Relaxed structures from a DFT study of interstitial O near the interface of HfO2/SiO2 on Si(001)

They can include metastable forms and reference structures, such as a clean host or a free molecule. Learned potentials proposed many of the starting structures, and made any amorphous part.

A periodic cell (H4Hf33O131Si122), relaxed in HSE06:
290
Lattice="10.8885 0 0 0 10.8885 0 1.0762 -0.3654 37.9438" pbc="T T T"
O 2.897 2.675 0.203
Si 4.066 3.808 0.293
O 8.361 8.066 0.256
Si 9.496 9.226 0.259
Si 1.626 1.685 0.428
Si 2.039 7.017 0.351
Si 4.151 9.353 0.445
Si 7.228 6.934 0.502
Si 7.539 1.756 0.567
Si 9.214 3.53 0.634
Si 0.284 8.107 1.541
Si 2.866 0.011 1.637
Si 5.712 2.739 1.668
Si 3.056 5.424 1.711
Si 8.519 10.864 1.714
Si 8.337 5.341 1.81
Si 5.674 8.153 1.77
Si 0.139 2.715 1.873
Si 4.318 1.332 2.994
Si 9.83 6.747 2.999
Si 1.573 9.478 3.01
Si 1.607 4.112 3.078
Si 4.376 6.75 3.135
Si 7.083 9.527 3.063
Si 9.823 1.239 3.203
Si 6.969 4.053 3.176
Si 5.68 -0.021 4.401
Si 2.977 2.694 4.391
Si 0.258 5.44 4.448
Si 2.957 8.138 4.401
Si 8.455 8.115 4.38
Si 8.398 2.653 4.452
Si 5.684 5.418 4.545
Si 0.303 10.783 4.504
Si 1.658 1.318 5.8
Si 7.039 1.307 5.801
Si 4.302 4.029 5.822
Si 9.787 4.034 5.787
Si 1.615 6.789 5.798
Si 7.108 6.779 5.815
Si 9.789 9.443 5.81
Si 4.339 9.488 5.779
Si 8.426 -0.06 7.135
Si 0.27 2.67 7.149
Si 3.009 -0.034 7.177
Si 5.698 2.678 7.154
Si 2.96 5.419 7.156
Si 8.442 5.385 7.176
Si 0.255 8.102 7.182
Si 5.722 8.137 7.154
Si 4.384 1.325 8.54
Si 9.783 1.3 8.504
Si 1.622 4.05 8.514
Si 7.065 4.011 8.528
Si 4.358 6.751 8.509
Si 1.629 9.469 8.514
Si 7.099 9.483 8.526
Si 9.791 6.743 8.55
Si 11.127 -0.084 9.858
Si 5.778 -0.023 9.884
Si 8.415 2.634 9.896
Si 3.031 2.727 9.861
Si 5.708 5.382 9.882
Si 11.144 5.374 9.896
Si 3.021 8.128 9.875
Si 8.421 8.1 9.913
Si 1.649 1.315 11.094
Si 9.739 4.03 11.235
Si 1.636 6.768 11.209
Si 4.42 9.506 11.205
Si 7.1 1.282 11.348
Si 4.4 4.04 11.312
Si 7.033 6.733 11.265
Si 9.774 9.462 11.286
Si 11.157 2.602 12.438
Si 3.076 0.055 12.455
Si 2.986 5.424 12.622
Si 8.383 5.386 12.64
Si 11.19 8.105 12.598
Si 5.751 2.663 12.726
Si 5.724 8.127 12.667
Si 8.393 10.724 12.751
Si 1.819 9.499 13.746
Si 1.612 3.951 13.775
Si 9.934 1.199 13.879
Si 9.819 6.739 13.932
Si 4.051 7.077 13.946
Si 4.365 1.271 14.029
Si 7.112 4.002 14.113
Si 7.062 9.323 14.234
Si 11.01 5.115 15.088
Si 0.71 0.144 15.187
Si 2.748 2.518 15.21
Si 8.895 2.79 15.212
Si 5.23 10.368 15.327
Si 3.392 8.795 15.41
Si 8.378 7.698 15.523
O 9.93 3.992 15.642
O 1.698 1.345 15.661
O 7.471 6.436 15.999
H 0.895 5.789 16.148
Si 6.593 5.086 16.204
O 3.136 3.381 16.524
O 11.251 10.217 16.54
O 8.47 1.96 16.553
H 5.524 -0.099 16.723
O 2.546 8.706 16.803
O 5.213 5.635 16.864
O 9.104 8.217 16.887
O 7.172 3.987 17.232
Si 1.342 9.484 17.627
Si 8.031 2.775 17.911
Si 2.559 3.695 18.028
O 0.991 4.085 17.964
O 10.071 6.011 17.957
Si 9.873 7.601 18.195
O 11.297 8.377 18.344
O 9.35 3.466 18.533
Si 4.836 5.741 18.469
O 3.397 4.969 18.589
O 2.037 10.571 18.582
Si 10.51 4.599 18.669
O 2.722 2.301 18.823
O 7.249 1.776 18.912
O 4.975 7.268 19.022
O 5.928 4.87 19.279
O 8.955 7.826 19.515
Si 2.04 1.017 19.554
O 11.365 1.367 19.811
O 6.529 10.137 19.818
Si 7.36 0.63 20.136
O 8.995 0.427 20.246
O 10.72 4.873 20.22
Hf 5.8 8.343 20.528
Si 6.335 4.859 20.841
O 2.81 0.713 20.904
Si 10.27 1.11 20.961
O 7.789 4.288 21.137
Si 9.014 8.011 21.136
O 6.297 6.421 21.329
O 6.943 1.21 21.57
O 5.172 4.005 21.576
O 3.326 5.87 21.628
O 7.538 8.463 21.713
O 10.139 8.945 21.655
O 9.987 2.482 21.84
Hf 9.672 4.514 21.828
O 4.273 8.349 21.821
O 9.147 6.58 21.933
O 1.617 7.906 21.946
O 10.87 0.306 22.236
O 2.707 3.273 22.232
Si 3.798 4.443 22.264
Si 3.04 7.324 22.277
O 4.882 -0.119 22.675
Hf 3.152 1.09 22.823
O 11.218 4.899 23.135
Hf 11.512 9.299 23.052
Hf 7.445 6.723 23.228
O 2.471 10.047 23.341
Hf 6.387 0.987 23.469
O 1.475 1.855 23.725
O 4.813 2.237 23.704
O 6.394 5.094 23.792
Hf 10.356 1.59 23.886
O 3.709 4.75 23.886
O 8.786 4.929 23.887
O 3.288 7.339 23.94
O 8.318 2.094 23.951
O 5.817 7.663 24.024
Hf 4.432 9.313 24.012
Hf 1.75 3.865 24.174
O 11.394 7.872 24.542
O 10.558 -0.223 24.683
Hf 10.336 6.09 24.698
O 8.633 7.484 24.708
O 6.23 10.215 24.745
Hf 7.439 3.678 24.966
Hf 4.985 6.016 24.976
O 3.663 0.485 25.097
O 10.899 3.137 25.24
O 1.285 5.569 25.449
O 6.509 1.728 25.545
Hf 4.481 2.311 25.789
O 2.622 3.086 25.904
O 5.54 4.125 25.924
Hf 2.092 7.404 25.917
O 3.647 8.867 25.921
O 6.625 6.348 26.33
O 3.674 6.128 26.47
O 8.544 9.811 26.478
O 9.681 6.055 26.57
Hf 6.76 -0.17 26.66
Hf 8.22 7.64 26.725
Hf 10.464 10.485 26.732
O 1.386 0.827 26.843
O 1.205 9.166 26.808
Hf 2.966 10.529 26.848
O 7.917 3.796 26.88
O 9.865 1.505 27.019
Hf 0.855 2.765 27.122
O 4.663 0.89 27.364
O 6.418 8.902 27.519
Hf 6.432 4.945 27.86
O 1.861 6.964 28.013
O 9.902 7.976 27.988
O 7.218 1.141 28.159
O 10.305 3.962 28.186
Hf 8.793 2.537 28.341
O 2.157 3.855 28.306
O 4.851 3.63 28.38
Hf 3.273 5.549 28.438
O 7.948 6.206 28.534
Hf 9.876 5.914 28.698
O 5.135 6.424 28.811
O 2.722 9.736 28.818
O 10.571 10.371 28.833
Hf 11.656 8.556 28.922
Hf 5.544 1.857 29.182
Hf 5.711 8.376 29.346
O 0.878 1.917 29.359
O 7.226 3.489 29.392
O 5.337 10.51 29.674
O 3.667 1.524 29.895
O 10.999 6.984 30.081
O 9.206 1.894 30.236
Hf 2.327 3.019 30.166
O 2.872 5.157 30.349
O 7.313 8.262 30.355
Hf 10.842 0.527 30.54
Hf 3.515 10.377 30.489
O 9.491 4.647 30.791
O 0.894 9.391 30.842
O 4.355 8.496 30.869
O 5.819 2.49 31.243
Hf 7.879 3.258 31.361
O 1.895 0.866 31.612
O 1.049 3.728 31.645
Si 7.677 8.453 31.912
O 3.496 3.43 32.04
Si 10.559 4.511 31.978
O 7.049 4.934 32.103
Hf 11.129 7.893 32.089
O 2.37 7.244 32.248
O 9.141 7.902 32.165
O 9.855 0.115 32.251
O 7.43 9.993 32.316
Hf 2.491 5.22 32.421
Si 4.795 2.619 32.505
O 7.816 1.751 32.645
O 11.213 5.847 32.594
O 3.187 9.866 32.693
O 6.496 7.619 32.752
Si 8.395 0.279 32.907
O 4.199 1.162 32.913
O 4.721 5.985 32.948
Hf 4.038 7.983 32.922
Si 2.704 0.494 32.986
O 9.822 3.598 33.129
Si 6.367 5.972 33.094
O 5.402 3.313 33.857
O 11.167 8.702 33.92
O 1.903 0.787 34.329
O 2.428 5.224 34.397
O 8.272 0.082 34.538
O 7.181 5.868 34.516
Si 10.007 3.442 34.768
O 3.414 7.646 34.806
O 11.524 2.887 35.159
O 8.825 2.502 35.308
O 9.623 4.904 35.339
O 9.26 7.455 35.277
O 3.492 2.514 35.389
Si 5.114 2.779 35.375
Si 2.454 6.473 35.41
Si 10.758 8.124 35.351
O 6.22 1.574 35.528
Si 1.962 1.937 35.471
Si 8.476 6.057 35.483
Si 7.831 1.243 35.558
O 11.839 6.992 35.745
O 5.445 3.764 36.645
O 10.804 9.195 36.619
O 1.891 1.224 36.937
O 2.895 5.9 36.881
O 7.855 5.996 36.993
O 8.158 0.768 37.069
H 5.886 9.566 37.19
H 10.786 3.603 37.261
O 4.146 7.858 37.924

A periodic cell (H4Hf33O130Si122), relaxed in r2SCAN:
289
Lattice="10.8885 0 0 0 10.8885 0 1.0762 -0.3654 37.9438" pbc="T T T"
O 2.898 2.676 0.169
O 8.364 8.06 0.223
Si 9.499 9.223 0.239
Si 4.069 3.812 0.27
Si 2.044 7.008 0.332
Si 1.623 1.688 0.404
Si 4.157 9.346 0.429
Si 7.547 1.753 0.535
Si 7.234 6.923 0.485
Si 9.227 3.534 0.602
Si 0.291 8.105 1.529
Si 2.869 0.008 1.62
Si 5.721 2.737 1.648
Si 3.063 5.422 1.703
Si 8.525 10.865 1.7
Si 8.348 5.336 1.798
Si 5.682 8.147 1.76
Si 0.145 2.717 1.861
Si 4.327 1.33 2.983
Si 9.839 6.745 2.995
Si 1.581 9.476 3.006
Si 1.615 4.109 3.075
Si 4.384 6.748 3.132
Si 7.092 9.525 3.057
Si 9.829 1.24 3.196
Si 6.978 4.048 3.169
Si 5.69 -0.021 4.403
Si 2.988 2.692 4.394
Si 2.966 8.137 4.407
Si 8.465 8.116 4.385
Si 8.407 2.652 4.46
Si 0.27 5.44 4.453
Si 5.695 5.415 4.548
Si 0.311 10.785 4.506
Si 1.668 1.318 5.811
Si 7.049 1.305 5.814
Si 4.315 4.027 5.834
Si 9.799 4.035 5.8
Si 1.627 6.787 5.811
Si 7.119 6.779 5.825
Si 9.8 9.444 5.821
Si 4.351 9.487 5.789
Si 8.437 -0.059 7.158
Si 3.022 -0.034 7.196
Si 0.283 2.673 7.171
Si 5.711 2.677 7.176
Si 2.973 5.417 7.178
Si 8.455 5.388 7.197
Si 0.269 8.103 7.201
Si 5.734 8.138 7.175
Si 9.796 1.303 8.53
Si 1.634 4.052 8.548
Si 4.374 6.749 8.536
Si 1.643 9.47 8.539
Si 4.396 1.324 8.568
Si 7.08 4.013 8.555
Si 9.806 6.746 8.578
Si 7.109 9.486 8.557
Si 11.144 -0.079 9.892
Si 5.789 -0.021 9.929
Si 8.431 2.639 9.933
Si 3.047 2.726 9.9
Si 5.725 5.382 9.921
Si 11.159 5.381 9.941
Si 3.038 8.129 9.909
Si 8.438 8.103 9.947
Si 1.664 1.315 11.141
Si 9.753 4.03 11.286
Si 7.054 6.736 11.306
Si 1.659 6.773 11.256
Si 4.434 9.5 11.252
Si 9.791 9.469 11.324
Si 7.116 1.295 11.396
Si 4.417 4.041 11.357
Si 3.088 0.051 12.511
Si 11.181 2.609 12.5
Si 11.212 8.119 12.646
Si 3.02 5.435 12.677
Si 8.393 5.388 12.701
Si 5.742 8.114 12.721
Si 5.769 2.672 12.797
Si 8.415 10.738 12.799
Si 1.646 3.959 13.833
Si 1.815 9.523 13.819
Si 9.949 1.212 13.946
Si 9.844 6.743 13.972
Si 4.14 7.012 14.036
Si 4.381 1.266 14.087
Si 7.114 4.028 14.21
Si 7.079 9.335 14.275
Si 11.047 5.134 15.143
Si 0.726 0.167 15.272
Si 2.782 2.53 15.281
Si 8.917 2.82 15.273
Si 3.402 8.768 15.442
Si 5.24 10.356 15.386
Si 8.405 7.718 15.552
O 9.967 4.009 15.715
O 1.711 1.375 15.753
O 7.484 6.472 16.053
H 0.942 5.82 16.19
Si 6.652 5.112 16.353
O 8.43 2.027 16.613
O 3.217 3.395 16.584
O 11.275 10.223 16.619
H 5.539 -0.106 16.781
O 2.56 8.677 16.843
O 9.157 8.226 16.905
O 5.293 5.61 17.07
O 7.278 4.127 17.485
Si 1.368 9.453 17.685
Si 8.104 2.82 18.017
O 1.102 4.129 18.027
O 10.086 5.985 17.972
Si 2.656 3.671 18.108
Si 9.892 7.581 18.221
O 11.322 8.342 18.398
O 9.5 3.398 18.587
Si 10.595 4.603 18.708
Si 4.971 5.699 18.705
O 2.073 10.521 18.654
O 2.77 2.241 18.845
O 3.547 4.857 18.765
O 7.259 1.847 18.985
O 4.996 7.306 19.082
O 8.938 7.813 19.515
Si 2.062 0.985 19.601
O 11.384 1.368 19.813
O 6.51 10.2 19.824
O 8.997 0.427 20.227
Si 7.364 0.667 20.173
O 10.773 4.926 20.256
Si 6.267 4.986 20.605
Hf 5.787 8.42 20.556
O 7.763 4.408 20.828
Si 10.262 1.129 20.943
O 2.804 0.695 20.97
Si 9.005 8.044 21.132
O 6.299 6.492 21.295
O 5.18 4.067 21.431
O 6.972 1.235 21.618
O 3.309 5.898 21.578
O 10.147 8.985 21.607
O 7.542 8.525 21.725
O 9.928 2.507 21.799
Hf 9.598 4.534 21.764
O 4.244 8.387 21.839
O 9.139 6.612 21.938
O 1.598 7.943 21.915
O 10.852 0.343 22.234
O 2.739 3.272 22.189
Si 3.819 4.464 22.191
Si 3.012 7.34 22.251
O 4.879 -0.099 22.673
Hf 3.172 1.142 22.874
Hf 11.501 9.335 23.028
O 11.181 4.884 23.087
Hf 7.411 6.745 23.195
O 2.455 10.072 23.381
Hf 6.37 1 23.507
O 1.453 1.889 23.7
O 4.85 2.287 23.733
O 6.359 5.119 23.726
O 3.705 4.781 23.816
O 8.746 4.918 23.826
Hf 10.33 1.627 23.869
O 8.291 2.107 23.948
O 3.245 7.342 23.919
O 5.788 7.681 24
Hf 4.415 9.317 23.983
Hf 1.755 3.893 24.123
O 11.354 7.88 24.494
Hf 10.304 6.083 24.648
O 10.534 -0.193 24.663
O 8.605 7.48 24.685
O 6.199 10.201 24.753
Hf 7.397 3.693 24.912
Hf 4.947 6.032 24.933
O 3.646 0.559 25.118
O 10.886 3.174 25.219
O 1.267 5.584 25.398
O 6.499 1.717 25.596
O 5.523 4.163 25.843
O 2.623 3.115 25.865
Hf 2.046 7.424 25.854
O 3.623 8.861 25.892
Hf 4.503 2.336 25.951
O 6.603 6.333 26.296
O 3.635 6.134 26.445
O 9.675 6.053 26.538
O 8.526 9.785 26.459
Hf 6.716 -0.206 26.666
Hf 8.195 7.624 26.699
Hf 10.425 10.499 26.698
O 1.377 0.841 26.834
O 7.91 3.786 26.83
O 1.153 9.166 26.772
Hf 2.945 10.515 26.816
O 9.854 1.523 26.973
Hf 0.856 2.78 27.071
O 4.708 0.705 27.381
O 6.402 8.842 27.519
Hf 6.394 4.885 27.786
O 1.776 6.972 27.976
O 9.841 7.962 28.006
O 4.93 3.299 28.07
O 7.271 1.064 28.175
O 10.31 3.964 28.163
Hf 8.785 2.538 28.306
O 2.201 3.84 28.276
Hf 3.164 5.609 28.403
O 7.905 6.152 28.5
Hf 9.838 5.902 28.689
O 5.091 6.316 28.779
O 2.682 9.707 28.788
O 10.529 10.385 28.815
Hf 11.595 8.567 28.905
Hf 5.583 1.724 29.188
O 0.87 1.917 29.335
Hf 5.693 8.286 29.328
O 7.189 3.466 29.359
O 5.343 10.438 29.704
O 3.663 1.478 29.863
Hf 2.33 2.986 30.144
O 10.983 6.974 30.073
O 9.205 1.914 30.218
O 2.886 5.134 30.329
O 7.289 8.182 30.349
Hf 10.827 0.536 30.521
Hf 3.487 10.327 30.458
O 9.463 4.665 30.742
O 4.305 8.417 30.821
O 11.761 9.391 30.827
O 5.791 2.491 31.213
Hf 7.856 3.257 31.326
O 1.888 0.863 31.592
O 1.022 3.721 31.597
Si 10.531 4.508 31.931
Si 7.651 8.427 31.902
O 3.462 3.395 32.041
O 7.035 4.935 32.073
Hf 11.111 7.882 32.07
O 9.835 0.116 32.231
O 2.338 7.222 32.232
O 9.119 7.884 32.17
O 7.409 9.98 32.265
Hf 2.463 5.196 32.399
Si 4.783 2.604 32.491
O 7.776 1.74 32.608
O 11.183 5.831 32.583
O 3.177 9.844 32.657
O 6.462 7.611 32.755
Si 8.365 0.27 32.873
O 4.206 1.14 32.911
O 4.694 5.954 32.925
Hf 4.015 7.956 32.897
Si 2.704 0.48 32.962
O 9.783 3.582 33.073
Si 6.341 5.954 33.08
O 5.402 3.314 33.834
O 11.165 8.697 33.902
O 1.905 0.763 34.312
O 2.407 5.195 34.378
O 8.238 0.068 34.505
O 7.16 5.845 34.502
Si 9.985 3.431 34.716
O 3.39 7.623 34.782
O 11.503 2.871 35.105
O 8.797 2.498 35.268
O 9.62 4.897 35.292
O 9.241 7.452 35.254
Si 10.745 8.114 35.33
Si 1.948 1.933 35.438
O 3.476 2.525 35.362
Si 5.102 2.784 35.354
Si 2.432 6.448 35.392
Si 7.81 1.234 35.532
O 6.198 1.569 35.519
Si 8.466 6.045 35.457
O 11.815 6.967 35.728
O 5.439 3.778 36.619
O 10.803 9.192 36.595
O 1.875 1.235 36.915
O 2.885 5.882 36.866
O 8.161 0.756 37.04
O 7.861 5.972 36.977
H 10.808 3.615 37.233
H 5.898 9.561 37.178
O 4.159 7.843 37.892
